First-principles data

crystal  theory  remark  result
isolated Mo adatom on W(110) with 25% Ge in the top layer  transition-state theory on r2SCAN+rVV10  not checked against measurements; the adatom is metastable, as it's lower once it enters or rearranges the surface; the added element's arrangement is assumed  rate per path of hopping in the easiest direction (25 °C) 0.0039 s⁻¹; rate per path of hopping in the easiest direction (100 °C) 3.5 s⁻¹; rate per path of hopping in the easiest direction (250 °C) 8100 s⁻¹; rate per path of hopping in the easiest direction (400 °C) 590000 s⁻¹
a single P adatom on Co(0001)  transition-state theory on r2SCAN+rVV10 with RPBE's prefactor  this method missed its lab check on barriers; the program warned about an electronic state  rate per path of hopping in the easiest direction (25 °C) 1.1e+11 s⁻¹
a single Ni adatom on one layer of pseudomorphic Ni on Cu(100)  transition-state theory on PBEsol  not checked against measurements; the added element's arrangement is assumed  rate per path of hopping in the easiest direction (25 °C) 3.8e-05 s⁻¹; rate per path of hopping in the easiest direction (100 °C) 0.10 s⁻¹; rate per path of hopping in the easiest direction (250 °C) 830 s⁻¹; rate per path of hopping in the easiest direction (400 °C) 120000 s⁻¹
isolated Mo adatom on Rh(111) covered with 0.25 ML of C  transition-state theory on RPBE  not checked against measurements; the added element's arrangement is assumed; the prefactor is assumed, and may be tenfold off  rate per path of hopping in the easiest direction (25 °C) 2.2e-13 s⁻¹; rate per path of hopping in the easiest direction (100 °C) 3.6e-08 s⁻¹; rate per path of hopping in the easiest direction (250 °C) 0.034 s⁻¹; rate per path of hopping in the easiest direction (400 °C) 74 s⁻¹